Hg2Zn2STe3 (Pmmm); DFT (PBEsol); D(E) averaged from about 0.2 eV below to about 0.2 eV above EF 0.341 states/eV per atom
ZrRu2Sn (Fm-3m); optB86b-vdW; D(E) averaged from about 0.2 eV below to about 0.2 eV above EF 0.118 states/eV per atom; Voigt–Reuss–Hill shear modulus 106.3 GPa; polycrystalline Young's modulus (Hill) 272.1 GPa; elastic stiffness coefficient c11 349.2 GPa; elastic stiffness coefficient c12 134.6 GPa; elastic stiffness coefficient c44 105.6 GPa
Sc2MnNi2 (Immm); SCAN (remark: not the ground state); D(E) averaged from about 0.2 eV below to about 0.2 eV above EF 0.733 states/eV per atom; spin polarisation of the electronic states near the Fermi level -7.44 %; maximum local spin moment 3.805 Bohr magnetons
VZnGa2 (I-4m2), +1.2% axial strain in the [001] direction; HSE06 hybrid DFT; D(E) averaged from about 0.2 eV below to about 0.2 eV above EF 0.291 states/eV per atom; mean Fermi speed 6.838 10⁵ m/s